* Ru-Pt-Ga compound Ru₄PtGa₅ (space group P4/mmm): SG4 cell volume per atom 13.6 Å3/atom
* Ca₄AgAuO₆ (calcium silver gold oxide) (space group Cmcm), at 20 GPa: hybrid DFT (HSE06) theoretical bandgap energy 2.47 eV
* Ti-Cu-Al compound TiCu₂Al (space group P4/mmm): MACE-MPA-0 (machine-learned potential) bulk modulus B_0 134 GPa
* Be₂CuInTe₄ (beryllium copper indium telluride) (space group I-42m): MS2 average electron effective mass 0.33 m_0
* Nb₅Se₄ (niobium selenide) (space group I4/m), +1.5% uniaxial strain along [100]: PET-OMAD-S (machine-learned potential) cell volume per atom 18.4 Å3/atom
* RuCuCo (space group P3m1): DFT-PBEsol density of states within about 0.2 eV of the Fermi energy 0.964 states/eV per atom, DOS spin polarization near E_F -21.93 %, maximum spin magnetic moment on a single atom 1.640 Bohr magnetons
* Co-Pd-Cu compound Co₄PdCu (space group P-6), +1.6% uniaxial strain along [11-20], other dimensions held: DFT (r2SCAN) density of states within about 0.2 eV of the Fermi energy 0.745 states/eV per atom, DOS spin polarization near E_F -62.67 %, maximum spin magnetic moment on a single atom 1.971 Bohr magnetons
* VNi3Se4 (space group P-43m): SG4 density of states within about 0.4 eV of the Fermi energy 0.858 states/eV per atom
* Ta-Bi compound TaBi₂ (space group Pnma): DFT (r2SCAN) cell volume per atom 24.8 Å3/atom
* Y-Ti-Co compound Y₃TiCo₈ (space group R3m): DFT (r2SCAN) (remark: doubtful) unit-cell parameter a 5.007 Å, unit-cell parameter c 24.29 Å, density 7.425 g/cm³, average nearest-neighbor distance 2.593 Å, minimum distance from Ti to its nearest neighbors 2.814 Å, d_max from Ti to its first coordination shell 3.044 Å
* Rh-Co compound Rh₃Co (space group Pm-3m), +0.75% uniaxial strain along [110]: DFT-PBEsol density 11.79 g/cm³, average nearest-neighbor distance 2.631 Å, minimum distance from Rh to its nearest neighbors 2.631 Å, d_max from Rh to its first coordination shell 2.652 Å, strain averaged over the two transverse directions -0.187 %
* BaTa2S6 (space group C2/m), +2% biaxial strain in the (100) plane: DFT (r2SCAN) E_strain 5.045 meV atom⁻¹, mean in-plane stress σ_∥ (positive = tensile) 1.501 GPa